Computed values

compound, symmetry, system, functional, remark, result
solid W(C4H6)(CO)4 (C4H6 has SMILES C=CC=C), -, "hypothetical P1̄ molecular crystal with 2 formula units in the primitive cell, packing taken from the Cr analog", rev-vdW-DF2, -, calculated density 2.541 g/cm³; lowest non-acoustic phonon frequency at the Gamma point 29 cm-1
"P42/nmc-phase Hf₀.₅Zr₀.₅O₂ whose cation sites are 3.12% Be and whose O sites are 1.56% vacant, the vacancies compensating the dopant", -, "zero stress, one Zr₁₆Hf₁₅BeO₆₃ special quasirandom structure (SQS)", r2SCAN+rVV10, "the tetragonal cell is distorted, and is tetragonal only on average", crystal density 8.032 g/cm³
Ti-substituted ZrO₂ with the tetragonal P42/nmc structure and an Ti cation fraction of 3.12%, -, "zero stress, one Zr₃₁TiO₆₄ special quasirandom structure (SQS)", r2SCAN+rVV10, -, crystal density 6.041 g/cm³; effective polar-mode frequency 213 cm-1
m-Hf₀.₅Zr₀.₅O₂ (P21/c), -, "on a (111) polar-phase template at +1% epitaxial strain, in its own energetically favored orientation, one Hf₁₆Zr₁₆O₆₄ quasirandom configuration", r2SCAN+rVV10, -, crystal density 8.373 g/cm³; effective polar-mode frequency 343 cm-1
ScSi, Cmcm, "randomly placed Sc atoms on Si sites, 6.2 per 100 lattice sites, or 12% of the Si sites", GGA-PBEsol, -, crystal density 3.39 g/cm³; ΔV/V0 vs. the defect-free crystal with equal site count (uncertainty ≥ 0.5 percentage points) 4.1 %
"O-deficient, Lu-doped monoclinic ZrO₂ (P21/c), 12.5% of cation sites holding Lu and 3.12% of O sites empty for charge neutrality", -, "zero stress, one Zr₂₈Lu₄O₆₂ special quasirandom structure (SQS)", r2SCAN+rVV10, -, crystal density 6.222 g/cm³; effective polar-mode frequency 344 cm-1
"O-deficient, Er-doped monoclinic ZrO₂ (P21/c), 18.8% of cation sites holding Er and 4.69% of O sites empty for charge neutrality", -, "zero stress, one Zr₂₆Er₆O₆₁ special quasirandom structure (SQS)", r2SCAN+rVV10, -, crystal density 6.292 g/cm³; effective polar-mode frequency 337 cm-1
Ti-doped monoclinic HfO₂ (P21/c) with 37.5% of cation sites substituted, -, "zero stress, one Hf₂₀Ti₁₂O₆₄ special quasirandom structure (SQS)", r2SCAN+rVV10, -, crystal density 8.277 g/cm³; effective polar-mode frequency 330 cm-1
"P42/nmc-phase Hf₀.₅Zr₀.₅O₂ whose cation sites are 6.25% Ca and whose O sites are 3.12% vacant, the vacancies compensating the dopant", -, "on a (111) polar-phase template at +2% epitaxial strain, in its own energetically favored orientation, one Hf₁₅Zr₁₅Ca₂O₆₂ quasirandom configuration", r2SCAN+rVV10, "the tetragonal cell is distorted, and is tetragonal only on average", crystal density 7.790 g/cm³; effective polar-mode frequency 243 cm-1
Si-substituted ZrO₂ with the tetragonal P42/nmc structure and an Si cation fraction of 6.25%, -, "on a (111) polar-phase template at -1% epitaxial strain, in its own energetically favored orientation, one Zr₃₀Si₂O₆₄ quasirandom configuration", r2SCAN+rVV10, "the tetragonal cell is distorted, and is tetragonal only on average", crystal density 5.904 g/cm³; effective polar-mode frequency 177 cm-1
Sr-doped polar orthorhombic Hf₀.₅Zr₀.₅O₂ (Pca2₁) with Sr on 6.25% of cation sites and charge-compensating vacancies on 3.12% of O sites, -, "zero stress, one Hf₁₅Zr₁₅Sr₂O₆₂ special quasirandom structure (SQS)", r2SCAN+rVV10, -, crystal density 7.952 g/cm³; effective polar-mode frequency 297 cm-1
Al-doped polar orthorhombic Hf₀.₅Zr₀.₅O₂ (Pca2₁) with Al on 6.25% of cation sites and charge-compensating vacancies on 1.56% of O sites, -, "(111)-oriented film at 0% biaxial strain, single Hf₁₅Zr₁₅Al₂O₆₃ special quasirandom structure", r2SCAN+rVV10, -, crystal density 7.982 g/cm³; effective polar-mode frequency 287 cm-1
w-Al₀.₆₇Sc₀.₃₃N:In with In at 16.7% of cation sites, -, "zero stress, one Al₂₄Sc₁₆In₈N₄₈ special quasirandom structure (SQS)", r2SCAN+rVV10, -, crystal density 4.157 g/cm³; effective polar optical phonon frequency in the plane normal to c 576 cm-1; effective frequency of polar phonons polarised along c 475 cm-1
VN in the amorphous state, -, non-spin-polarized, r²SCAN, not checked against measurements; a learned potential made the glass, volumetric mass density 5.51 g/cm³; density of states at the Fermi level 0.57 states/(eV atom)
Ni₂Al₃, #164, "chemical (antisite) disorder, degree of long-range order η = 0.90, 1 for perfect order, 0 for a random alloy", GGA-PBEsol, -, crystal density 4.85 g/cm³; ΔV/V0 vs. the defect-free crystal with equal site count (uncertainty ≥ 0.5 percentage points) 1.0 %
amorphous-phase Ni₅Al₃, -, structure obtained by quenching the liquid, GGA-PBEsol, a learned potential made the glass, volumetric mass density 6.62 g/cm³; volume change from the Cmmm crystal with as many atoms (uncertain by 0.5 points or more) 4 %
wurtzite AlN with Sc on 41.7% of the cation sites, -, "(0001) film at 0% biaxial strain, one quasi-random Al28Sc20N48 cell", r2SCAN+rVV10, -, crystal density 3.414 g/cm³; effective polar optical phonon frequency in the plane normal to c 603 cm-1; effective frequency of polar phonons polarised along c 467 cm-1
wurtzite Al0.67Sc0.33N with La on 16.7% of the cation sites, -, "(0001) film at -2% biaxial strain, one quasi-random Al24Sc16La8N48 cell", r2SCAN+rVV10, -, crystal density 4.255 g/cm³; effective polar optical phonon frequency in the plane normal to c 466 cm-1; effective frequency of polar phonons polarised along c 425 cm-1
"O-deficient, Gd-doped monoclinic HfO₂ (P21/c), 6.25% of cation sites holding Gd and 1.56% of O sites empty for charge neutrality", -, "on a (111) polar-phase template at -1% epitaxial strain, in its own energetically favored orientation, one Hf₃₀Gd₂O₆₃ quasirandom configuration", r2SCAN+rVV10, the monoclinic phase is strongly distorted, crystal density 9.968 g/cm³; effective polar-mode frequency 282 cm-1
w-AlN:Sc with Sc at 25% of cation sites, -, "(0001)-oriented film at +3% biaxial strain, single Al₃₆Sc₁₂N₄₈ special quasirandom structure", r2SCAN+rVV10, -, crystal density 3.288 g/cm³; effective polar optical phonon frequency in the plane normal to c 592 cm-1; effective frequency of polar phonons polarised along c 462 cm-1
TaN, #225, "random distribution of O on the N sublattice, 2.9 defects per 100 lattice sites, i.e. 6% of the N sublattice", GGA-PBEsol, the perfect host distorts too, crystal density 15.3 g/cm³; ΔV/V0 vs. the defect-free crystal with equal site count (uncertainty ≥ 0.5 percentage points) 0.6 %
scandium- and hydrogen-doped tetragonal HfO₂ (space group P42/nmc) with Sc on 3.12% of the cation sites and H on 1.56% of the anion sites, -, "zero stress, one Hf₃₁ScO₆₃H special quasirandom structure (SQS)", r2SCAN+rVV10, -, crystal density 10.394 g/cm³; effective polar-mode frequency 151 cm-1
Y/Ta co-doped tetragonal HfO₂ (P42/nmc) with 6.25% Y and 6.25% Ta on the cation sites, -, "on a (001) polar-phase template at -2% epitaxial strain, in its own energetically favored orientation, one Hf₂₈Y₂Ta₂O₆₄ quasirandom configuration", r2SCAN+rVV10, "the tetragonal cell is distorted, and is tetragonal only on average", crystal density 10.244 g/cm³; effective polar-mode frequency 250 cm-1
tetragonal (P42/nmc) HfO2 with Ba on 3.12% of the cation sites and compensating vacancies on 1.56% of the O sites, -, "clamped to the polar phase's (111) plane at +3% biaxial strain, in its own lowest orientation, one quasi-random Hf31BaO63 cell", r2SCAN+rVV10, "the tetragonal cell is distorted, and is tetragonal only on average", crystal density 10.093 g/cm³; effective polar-mode frequency 265 cm-1